Simulation summary

We ran one-shot HSE06 on r²SCAN+rVV10 orbitals and geometries on a free-standing HfO2 slab (parent phase: tetragonal P42/nmc, orientation: (101), cation layers: 6) (indexed with a = 3.6 Å, b = 3.6 Å, c = 5.2 Å, no adsorbates, La-doped in the second cation layer, 2 La on Hf sites and 1 O vacancy per 45 Å² cell) (remark: not checked against measurements; the doped film is only metastable; the k-mesh can miss a band edge) and found that its depth of the valence band maximum below the vacuum level of the face near the dopants is 6.53 eV, its ionization energy at the surface far from the dopants is 7.90 eV, its electron affinity (EA) at the face closest to the dopants is 1.78 eV, its E_vac − E_CBM at the far surface is 3.15 eV and its calculated energy gap (counting any surface states) is 4.75 eV.